Simulation summary

We ran transition-state theory with Eckart tunneling on ωB97M-V//ωB97X-D3(BJ) on the gas-phase formation of MoO2(SiCl3)Br and SiBrCl3 from MoO2Br2 and Si2Cl6 by silylation (remark: not checked against measurements) and found that its decadic logarithm of the reaction rate constant in cm³ per molecule per second at 100 °C in the high-pressure limit is -48.8, its decadic logarithm of the reaction rate constant in cm³ per molecule per second at 200 °C in the high-pressure limit is -41.9, its decadic logarithm of the reaction rate constant in cm³ per molecule per second at 300 °C in the high-pressure limit is -37.4 and its decadic logarithm of the reaction rate constant in cm³ per molecule per second at 400 °C in the high-pressure limit is -34.1.